Simulation summary

- ZrGe3Si2N8 (space group R-3m, No. 166): PET-OMat-S (machine-learned potential) C44 138.2 GPa, νH 0.217, vL (polycrystal) 8.719 km/s, vt (polycrystal) 5.243 km/s, Debye characteristic temperature from elastic data 793.4 K
- YAgSe2 (space group P3m1, No. 156): PET-OMAD-S (machine-learned potential) C44 9.07 GPa, highest Γ-point phonon frequency of the simulation cell 206.7 cm^-1, νH 0.382, vL (polycrystal) 3.702 km/s, vt (polycrystal) 1.617 km/s, Debye characteristic temperature from elastic data 185.3 K
- CaYB2O6 (space group R-3, No. 148): HSE06 C44 42.17 GPa, νH 0.319, vL (polycrystal) 6.787 km/s, vt (polycrystal) 3.498 km/s, Debye characteristic temperature from elastic data 504.4 K
- YRhTe (space group F-43m, No. 216): PBEsol C44 47.83 GPa, νH 0.301, vL (polycrystal) 4.727 km/s, vt (polycrystal) 2.524 km/s, Debye characteristic temperature from elastic data 298.1 K